Computed values

Crystal; Space group; Theory; Result
Y6Mg5Sb; Cmmm, No. 65; r2SCAN meta-GGA; "Fermi-level DOS projected onto Y 4d orbitals (per eV per Y atom) 1.23; Fermi-level DOS projected onto Sb 5s orbitals (per eV per Sb atom) 0.006; Fermi-level DOS projected onto Sb 5p orbitals (per eV per Sb atom) 0.15"
ScPtIn; Pnma; r2SCAN meta-GGA; "Fermi-level DOS projected onto Sc 3d orbitals (per eV per Sc atom) 0.70; Fermi-level DOS projected onto Pt 5d orbitals (per eV per Pt atom) 0.17; Fermi-level DOS projected onto In 5s orbitals (per eV per In atom) 0.032; Fermi-level DOS projected onto In 5p orbitals (per eV per In atom) 0.41"
NbCuZn; P21/m; r2SCAN meta-GGA; "Fermi-level DOS projected onto Nb 4d orbitals (per eV per Nb atom) 0.93; Fermi-level DOS projected onto Cu 3d orbitals (per eV per Cu atom) 0.11; Fermi-level DOS projected onto Zn 3d orbitals (per eV per Zn atom) 0.016"
La8PtZn2; C2/m, No. 12; r2SCAN meta-GGA; "Fermi-level DOS projected onto La 5d orbitals (per eV per La atom) 0.99; Fermi-level DOS projected onto La 4f orbitals (per eV per La atom) 0.12; Fermi-level DOS projected onto Pt 5d orbitals (per eV per Pt atom) 0.22; Fermi-level DOS projected onto Zn 3d orbitals (per eV per Zn atom) 0.018"
TaNi14Cu; P4/mmm, No. 123; r2SCAN meta-GGA; "Fermi-level DOS projected onto Ta 5d orbitals (per eV per Ta atom) 0.48; Fermi-level DOS projected onto Ni 3d orbitals (per eV per Ni atom) 1.12; Fermi-level DOS projected onto Cu 3d orbitals (per eV per Cu atom) 0.30"
Sr3Cu2Ga7; R-3m, No. 166; r2SCAN meta-GGA; "Fermi-level DOS projected onto Sr 4d orbitals (per eV per Sr atom) 0.40; Fermi-level DOS projected onto Cu 3d orbitals (per eV per Cu atom) 0.093; Fermi-level DOS projected onto Ga 4s orbitals (per eV per Ga atom) 0.059; Fermi-level DOS projected onto Ga 4p orbitals (per eV per Ga atom) 0.35"
YNi2Ge2; I4/mmm, No. 139; r2SCAN meta-GGA; "Fermi-level DOS projected onto Y 4d orbitals (per eV per Y atom) 0.68; Fermi-level DOS projected onto Ni 3d orbitals (per eV per Ni atom) 0.76; Fermi-level DOS projected onto Ge 4s orbitals (per eV per Ge atom) 0.039; Fermi-level DOS projected onto Ge 4p orbitals (per eV per Ge atom) 0.31"
Li2ZnGa; F-43m, No. 216; r2SCAN meta-GGA; "Fermi-level DOS projected onto Zn 3d orbitals (per eV per Zn atom) 0.011; Fermi-level DOS projected onto Ga 4s orbitals (per eV per Ga atom) 0.030; Fermi-level DOS projected onto Ga 4p orbitals (per eV per Ga atom) 0.63"
Ca2Ni3IrSi4; P-4m2, No. 115; r2SCAN meta-GGA; "Fermi-level DOS projected onto Ca 3d orbitals (per eV per Ca atom) 0.30; Fermi-level DOS projected onto Ni 3d orbitals (per eV per Ni atom) 0.35; Fermi-level DOS projected onto Ir 5d orbitals (per eV per Ir atom) 0.35; Fermi-level DOS projected onto Si 3p orbitals (per eV per Si atom) 0.30"
ScTi2AlC; P4/mmm, No. 123; r2SCAN meta-GGA; "Fermi-level DOS projected onto Sc 3d orbitals (per eV per Sc atom) 0.49; Fermi-level DOS projected onto Ti 3d orbitals (per eV per Ti atom) 1.03; Fermi-level DOS projected onto Al 3p orbitals (per eV per Al atom) 0.015; Fermi-level DOS projected onto C 2p orbitals (per eV per C atom) 0.045"
Y3Ag2Zn; P4/mmm; r2SCAN meta-GGA; "Fermi-level DOS projected onto Y 4d orbitals (per eV per Y atom) 0.86; Fermi-level DOS projected onto Ag 4d orbitals (per eV per Ag atom) 0.049; Fermi-level DOS projected onto Zn 3d orbitals (per eV per Zn atom) 0.017"
Ba3Au2Ga4; C2/m; r2SCAN meta-GGA; "Fermi-level DOS projected onto Ba 5d orbitals (per eV per Ba atom) 0.51; Fermi-level DOS projected onto Au 5d orbitals (per eV per Au atom) 0.087; Fermi-level DOS projected onto Ga 4s orbitals (per eV per Ga atom) 0.036; Fermi-level DOS projected onto Ga 4p orbitals (per eV per Ga atom) 0.63"
Nb2V3Mn; R-3m; r2SCAN meta-GGA; "Fermi-level DOS projected onto Nb 4d orbitals (per eV per Nb atom) 0.28; Fermi-level DOS projected onto V 3d orbitals (per eV per V atom) 0.45; Fermi-level DOS projected onto Mn 3d orbitals (per eV per Mn atom) 0.39"
CuAgZnAl; P4mm; r2SCAN meta-GGA; "Fermi-level DOS projected onto Cu 3d orbitals (per eV per Cu atom) 0.046; Fermi-level DOS projected onto Ag 4d orbitals (per eV per Ag atom) 0.035; Fermi-level DOS projected onto Zn 3d orbitals (per eV per Zn atom) 0.004; Fermi-level DOS projected onto Al 3p orbitals (per eV per Al atom) 0.24"
La2Rh4IrB4; Fmmm, No. 69; r2SCAN meta-GGA; "Fermi-level DOS projected onto La 5d orbitals (per eV per La atom) 0.56; Fermi-level DOS projected onto La 4f orbitals (per eV per La atom) 0.10; Fermi-level DOS projected onto Rh 4d orbitals (per eV per Rh atom) 0.27; Fermi-level DOS projected onto Ir 5d orbitals (per eV per Ir atom) 0.39; Fermi-level DOS projected onto B 2p orbitals (per eV per B atom) 0.16"
CaAu4Ga2Sn; R-3m, No. 166; r2SCAN meta-GGA; "Fermi-level DOS projected onto Ca 3d orbitals (per eV per Ca atom) 0.23; Fermi-level DOS projected onto Au 5d orbitals (per eV per Au atom) 0.067; Fermi-level DOS projected onto Ga 4s orbitals (per eV per Ga atom) 0.068; Fermi-level DOS projected onto Ga 4p orbitals (per eV per Ga atom) 0.41; Fermi-level DOS projected onto Sn 5s orbitals (per eV per Sn atom) 0.051; Fermi-level DOS projected onto Sn 5p orbitals (per eV per Sn atom) 0.38"
La12Co5Rh; C2/m, No. 12; r2SCAN+rVV10; "Fermi-level DOS projected onto La 5d orbitals (per eV per La atom) 1.04; Fermi-level DOS projected onto La 4f orbitals (per eV per La atom) 0.088; Fermi-level DOS projected onto Co 3d orbitals (per eV per Co atom) 0.25; Fermi-level DOS projected onto Rh 4d orbitals (per eV per Rh atom) 0.16"
TaNbCSe2; P3m1, No. 156; r2SCAN+rVV10; "Fermi-level DOS projected onto Ta 5d orbitals (per eV per Ta atom) 0.25; Fermi-level DOS projected onto Nb 4d orbitals (per eV per Nb atom) 0.30; Fermi-level DOS projected onto C 2p orbitals (per eV per C atom) 0.055; Fermi-level DOS projected onto Se 4p orbitals (per eV per Se atom) 0.13"
BaAuSb3; P2_1/m, No. 11; r2SCAN+rVV10; "Fermi-level DOS projected onto Ba 5d orbitals (per eV per Ba atom) 0.23; Fermi-level DOS projected onto Au 5d orbitals (per eV per Au atom) 0.11; Fermi-level DOS projected onto Sb 5s orbitals (per eV per Sb atom) 0.049; Fermi-level DOS projected onto Sb 5p orbitals (per eV per Sb atom) 0.39"
Rh6InGa5; Cmmm, No. 65; r2SCAN meta-GGA; "Fermi-level DOS projected onto Rh 4d orbitals (per eV per Rh atom) 0.48; Fermi-level DOS projected onto In 5s orbitals (per eV per In atom) 0.036; Fermi-level DOS projected onto In 5p orbitals (per eV per In atom) 0.16; Fermi-level DOS projected onto Ga 4s orbitals (per eV per Ga atom) 0.047; Fermi-level DOS projected onto Ga 4p orbitals (per eV per Ga atom) 0.18"
Y5Ag2; C2/c, No. 15; r2SCAN meta-GGA; "Fermi-level DOS projected onto Y 4d orbitals (per eV per Y atom) 0.86; Fermi-level DOS projected onto Ag 4d orbitals (per eV per Ag atom) 0.040"
CaLa2Bi3; Immm, No. 71; r2SCAN+rVV10; "Fermi-level DOS projected onto Ca 3d orbitals (per eV per Ca atom) 0.32; Fermi-level DOS projected onto La 5d orbitals (per eV per La atom) 0.27; Fermi-level DOS projected onto La 4f orbitals (per eV per La atom) 0.15; Fermi-level DOS projected onto Bi 6s orbitals (per eV per Bi atom) 0.004; Fermi-level DOS projected onto Bi 6p orbitals (per eV per Bi atom) 1.03"
Hf2GeC; P6_3/mmc, No. 194; r2SCAN meta-GGA; "Fermi-level DOS projected onto Hf 5d orbitals (per eV per Hf atom) 0.51; Fermi-level DOS projected onto Ge 4s orbitals (per eV per Ge atom) 0.014; Fermi-level DOS projected onto Ge 4p orbitals (per eV per Ge atom) 0.25; Fermi-level DOS projected onto C 2p orbitals (per eV per C atom) 0.051"
BaPd3Rh4O12; Im-3, No. 204; r2SCAN meta-GGA; "Fermi-level DOS projected onto Ba 5d orbitals (per eV per Ba atom) 0.051; Fermi-level DOS projected onto Pd 4d orbitals (per eV per Pd atom) 0.77; Fermi-level DOS projected onto Rh 4d orbitals (per eV per Rh atom) 0.71; Fermi-level DOS projected onto O 2p orbitals (per eV per O atom) 0.37"
Y2CuP; Amm2, No. 38; r2SCAN meta-GGA; "Fermi-level DOS projected onto Y 4d orbitals (per eV per Y atom) 0.73; Fermi-level DOS projected onto Cu 3d orbitals (per eV per Cu atom) 0.092; Fermi-level DOS projected onto P 3p orbitals (per eV per P atom) 0.061"
Y3Rh7Pt2; R-3m; r2SCAN meta-GGA; "Fermi-level DOS projected onto Y 4d orbitals (per eV per Y atom) 0.27; Fermi-level DOS projected onto Rh 4d orbitals (per eV per Rh atom) 0.79; Fermi-level DOS projected onto Pt 5d orbitals (per eV per Pt atom) 0.44"
Y4AuSe3; Cmmm, No. 65; r2SCAN meta-GGA; "Fermi-level DOS projected onto Y 4d orbitals (per eV per Y atom) 0.85; Fermi-level DOS projected onto Au 5d orbitals (per eV per Au atom) 0.067; Fermi-level DOS projected onto Se 4p orbitals (per eV per Se atom) 0.093"
CoPt9In2; P4/mmm, No. 123; r2SCAN meta-GGA; "Fermi-level DOS projected onto Co 3d orbitals (per eV per Co atom) 0.54; Fermi-level DOS projected onto Pt 5d orbitals (per eV per Pt atom) 0.82; Fermi-level DOS projected onto In 5s orbitals (per eV per In atom) 0.11; Fermi-level DOS projected onto In 5p orbitals (per eV per In atom) 0.085"
SrAlSi2; Pnma, No. 62; r2SCAN meta-GGA; "Fermi-level DOS projected onto Sr 4d orbitals (per eV per Sr atom) 0.17; Fermi-level DOS projected onto Al 3p orbitals (per eV per Al atom) 0.054; Fermi-level DOS projected onto Si 3p orbitals (per eV per Si atom) 0.22"
Ba2Ru2Si2C; C2/m, No. 12; r2SCAN meta-GGA; "Fermi-level DOS projected onto Ba 5d orbitals (per eV per Ba atom) 0.29; Fermi-level DOS projected onto Ru 4d orbitals (per eV per Ru atom) 0.41; Fermi-level DOS projected onto Si 3p orbitals (per eV per Si atom) 0.25; Fermi-level DOS projected onto C 2p orbitals (per eV per C atom) 0.14"
MgHfPt6; P4/mmm, No. 123; r2SCAN meta-GGA; "Fermi-level DOS projected onto Hf 5d orbitals (per eV per Hf atom) 0.14; Fermi-level DOS projected onto Pt 5d orbitals (per eV per Pt atom) 0.79"
alpha-V4As3; -; r2SCAN meta-GGA; "Fermi-level DOS projected onto V 3d orbitals (per eV per V atom) 0.78; Fermi-level DOS projected onto As 4s orbitals (per eV per As atom) 0.007; Fermi-level DOS projected onto As 4p orbitals (per eV per As atom) 0.097"